{"formula": "a-SiO2 with an OH site density of 4.1 sites/nm²", "case": "tricarbonyl(trimethylenemethane)ruthenium adsorbed on a full inhibitor layer of benzotriazole (bound by benzotriazole + OH* → C6H4N3* + H2O; 2.1 per nm²), less one molecule per cell,, 1.45 nm² surface unit cell", "xc": "r2SCAN+rVV10", "remark": "one patch of a glass that a learned potential made; the reference layer relaxed to a lower form; the slab has a lower form", "minimum H(molecule)–Si(surface) distance [Å]": 2.93, "height of the precursor Ru atom above the topmost heavy atom of the undisturbed layer [Å]": 0.3, "Bader net charge of the adsorbate [e]": 0.00}